* rhombohedral ordered LiTa0.5Nb0.5O3 (space group R3), +2.4% (0001) biaxial strain: PET-MAD-S 1.6 (machine-learned potential) volume 10.9 Å³ per atom
* rhombohedral ordered In0.75Ga0.25Sb0.25As0.75 (space group R3m): PBE volume 29.7 Å³ per atom
* monoclinic CuNi3Sn2Bi (space group Cm), under uniaxial strain of +2% in the [001] direction: PBEsol volume 16.9 Å³ per atom
* KLi2AuO2 (space group I4mm), +1.5% uniaxial strain along [110]: SevenNet-0 (machine-learned potential) volume 15.3 Å³ per atom